First-principles data

crystal, space group, case, theory, remark, result
Si-terminated bare CoSi2(111) surface (outermost trilayer Si-Co-Si), -, "surface Co atom (bonded to 7 Si, and to Hf of the adsorbate; 0.6 Å below the adsorbate-free surface's top heavy atom; one of 3 alike) beside intact adsorbed Hf(NEtMe)4, coverage 0.91 per nm²", r2SCAN on r2SCAN+rVV10 geometries, -, "Co Bader charge (ground state) -1.14 e; net Bader charge of the core-ionized cobalt atom, core-hole charge included -0.85 e"
clean Co(0001), -, "surface Co atom (bonded to 2 H and 9 Co; 0.1 Å above the adsorbate-free surface's top heavy atom) beside reacted AsH3 (split into As (on Co) and 3 × H (on Co)), coverage 1.19 per nm²", r2SCAN on r2SCAN+rVV10 geometries, other products may be lower, "Co Bader charge (ground state) 0.14 e; net Bader charge of the core-ionized cobalt atom, core-hole charge included 0.01 e; ground-state local spin moment of Co 1.74 Bohr magnetons; spin moment on the cobalt atom in the core-hole final state 0.40 Bohr magnetons"
TiTaN2, "I41/amd, tetragonal", "interstitial Co atom, an ordered alloy", r2SCAN meta-GGA, -, partial charge on cobalt from Bader analysis 0.14 e; local magnetic moment on Co 0.0 Bohr magnetons; relaxation volume 16.0 Å3; nearest Co–N separation 1.86 angstrom; nearest Co–Ti separation 2.09 angstrom
Mo2C, "Pbcn, orthorhombic", Co dopant on a Mo site, r2SCAN meta-GGA, -, partial charge on cobalt from Bader analysis 0.41 e; local magnetic moment on Co 1.52 Bohr magnetons; relaxation volume -3.5 Å3; nearest Co–C separation 2.01 angstrom
one Co atom on suspended single-layer 1H-WSe2 with one O substituting for Se on the upper side, -, where it lands from above, r2SCAN+rVV10, -, Bader partial charge of cobalt 0.42 e; Co magnetic moment (Hirshfeld) 2.41 Bohr magnetons; total spin magnetic moment 3 Bohr magnetons; closest Co–O distance 2.02 angstrom; closest Co–Se distance 2.41 angstrom; closest Co–W distance 2.66 angstrom
RuTi, "Pm-3m, cubic", Co dopant on a Ti site, r2SCAN meta-GGA, -, partial charge on cobalt from Bader analysis 0.15 e; local magnetic moment on Co 2.20 Bohr magnetons; relaxation volume -3.1 Å3; nearest Co–Ru separation 2.69 angstrom; nearest Co–Ti separation 2.98 angstrom
NiSi, "Pnma, orthorhombic", "Co interstitial migration, axes b < a < c", r2SCAN meta-GGA, -, Bader charge of Co in the lowest-energy configuration -0.68 e; Co magnetic moment in the lowest-energy configuration 0.0 Bohr magnetons; relaxation volume in the lowest-energy state 12.0 Å3; shortest Co-Si distance in the lowest-energy state 2.22 angstrom; shortest Co-Ni distance in the lowest-energy state 2.32 angstrom
NiAl, "Pm-3m, cubic", "Co substituting for Ni at the (110) antiphase boundary, with a shift of 1/2[1-11], after sliding sideways from the ideal structure", r2SCAN meta-GGA, -, "Bader charge of Co at the site nearest the fault plane -1.89 e; distance between cobalt and its closest atom, for Co on the site nearest the fault plane 2.47 angstrom; Bader charge on Co in the bulk-like region far from the fault -1.97 e; shortest bond length of Co in the bulk-like region away from the fault 2.48 angstrom; ΔV_rel at a site remote from the fault plane 0.2 Å3"
an extra Co atom in porous organosilicate glass (SiCOH) with two methyl groups to three Si, -, "charge +1, mean over cells' lowest sites", r2SCAN meta-GGA, the glass is a bond-switching model, Bader partial charge of cobalt 0.80 e; total spin magnetic moment 2 Bohr magnetons
"O-covered Ir(111) (0.25 ML, fcc sites, 2×2)", -, "Co atom (in C6H5CoO; bonded to 6 C, and to 2 Ir of the surface) of reacted CoCp(CO)2 (split into C6H5CoO (on Ir) and CO (on Ir)), coverage 0.98 per nm²", r2SCAN on r2SCAN+rVV10 geometries, other products may be lower, "Co Bader charge (ground state) 0.60 e; net Bader charge of the core-ionized cobalt atom, core-hole charge included 0.44 e; adsorbate Bader electron gain in the core-hole state (overstates charge transfer) 1.07"
Rh, "Fm-3m, cubic", "vacancy-mediated migration of Co, on Rh's site, paired with a vacancy of Rh", r2SCAN meta-GGA, -, Bader charge of Co in the lowest-energy configuration 0.49 e; Co magnetic moment in the lowest-energy configuration 2.14 Bohr magnetons; relaxation volume in the lowest-energy state -6.7 Å3; shortest Co-Rh distance in the lowest-energy state 2.66 angstrom
an extra Co atom in amorphous TiO2, -, "charge +3, mean over cells' lowest sites", r2SCAN meta-GGA, a learned potential made the glass, Bader partial charge of cobalt 1.65 e; total spin magnetic moment 3.3 Bohr magnetons
one Co atom on free-standing monolayer 1T-PtSe2 with one Pt vacancy, -, where it lands from below, r2SCAN+rVV10, -, Bader partial charge of cobalt 0.67 e; Co magnetic moment (Hirshfeld) 1.51 Bohr magnetons; total spin magnetic moment 1 Bohr magnetons; closest Co–Se distance 2.39 angstrom
VN, "P-6m2, hexagonal", Co dopant on a N site, r2SCAN meta-GGA, -, partial charge on cobalt from Bader analysis -0.56 e; local magnetic moment on Co 0.0 Bohr magnetons; relaxation volume 9.3 Å3; nearest Co–V separation 2.06 angstrom; nearest Co–N separation 2.15 angstrom
"Co interstitial in hydrogenated amorphous silicon carbonitride (a-SiCN:H, 39 at.% H)", -, "charge -1, mean over cells' lowest sites", r2SCAN meta-GGA, the glass is a bond-switching model, Bader partial charge of cobalt 0.03 e; total spin magnetic moment 0.5 Bohr magnetons
single Co atom on suspended single-layer GaSe with one V_Se in the top face, -, where it lands from below, r2SCAN+rVV10, -, Bader partial charge of cobalt 0.23 e; Co magnetic moment (Hirshfeld) 1.19 Bohr magnetons; total spin magnetic moment 1 Bohr magnetons; closest Co–Se distance 2.26 angstrom; closest Co–Ga distance 2.28 angstrom
one Co atom on free-standing pristine monolayer 1H-WS2, -, where it lands, r2SCAN+rVV10, -, Bader partial charge of cobalt 0.50 e; Co magnetic moment (Hirshfeld) 1.13 Bohr magnetons; total spin magnetic moment 1 Bohr magnetons; closest Co–S distance 2.09 angstrom; closest Co–W distance 2.54 angstrom
an extra Co atom in hydrogenated amorphous silicon nitride (SiN:H) with 20% H, -, "charge 0, mean over cells", r2SCAN meta-GGA, the glass is a bond-switching model, Bader charge on the cobalt (Co) atom at the migration transition state 0.27 e; N↑ − N↓ at the saddle point of migration 1 Bohr magnetons; closest-atom distance from Co in the transition-state configuration for migration 1.75 angstrom; E_strain of the glass (transition state of migration) 1.45 eV
one Co atom on unsupported perfect graphene, -, where it lands, r2SCAN+rVV10, -, Bader partial charge of cobalt 0.26 e; Co magnetic moment (Hirshfeld) 2.85 Bohr magnetons; total spin magnetic moment 2.99 Bohr magnetons; closest Co–C distance 2.28 angstrom
Ti2CN, "I41/amd, tetragonal", "diffusion of the Co_Ti-V_Ti complex, an ordered alloy", r2SCAN meta-GGA, -, Bader charge of Co in the lowest-energy configuration 0.87 e; Co magnetic moment in the lowest-energy configuration 1.21 Bohr magnetons; relaxation volume in the lowest-energy state -3.3 Å3; shortest Co-C distance in the lowest-energy state 2.02 angstrom; shortest Co-N distance in the lowest-energy state 2.22 angstrom
TiSi2, Fddd, "Co migration by the vacancy mechanism, on Ti's site, paired with a vacancy of Ti, axes a < b < c", r2SCAN meta-GGA, a structure wasn't relaxed in its final electronic state, q_Bader(Co) at the transition state -0.24 e; magnetic moment of Co at the transition state 0.0 Bohr magnetons; defect relaxation volume in the saddle-point configuration -2.1 Å3; minimum Co-Si distance at the transition state 2.42 angstrom; minimum Co-Ti distance at the transition state 3.11 angstrom
WC, "P-6m2, hexagonal", interstitial Co atom, r2SCAN meta-GGA, -, partial charge on cobalt from Bader analysis -0.30 e; local magnetic moment on Co 0.0 Bohr magnetons; relaxation volume 12.9 Å3; nearest Co–C separation 1.83 angstrom; nearest Co–W separation 2.32 angstrom
W, Pm-3n, "Co migration by the vacancy mechanism, on W's site, paired with a vacancy of W", r2SCAN meta-GGA, -, Bader charge of Co in the lowest-energy configuration -0.45 e; Co magnetic moment in the lowest-energy configuration 1.55 Bohr magnetons; relaxation volume in the lowest-energy state -11.7 Å3; shortest Co-W distance in the lowest-energy state 2.69 angstrom
Ti2AlN, "P63/mmc, hexagonal", "vacancy-mediated migration of Co, on Al's site, paired with a vacancy of Al", r2SCAN meta-GGA, -, Bader charge of Co in the lowest-energy configuration -1.30 e; Co magnetic moment in the lowest-energy configuration 1.75 Bohr magnetons; relaxation volume in the lowest-energy state -2.9 Å3; shortest Co-Ti distance in the lowest-energy state 2.75 angstrom; shortest Co-Al distance in the lowest-energy state 2.82 angstrom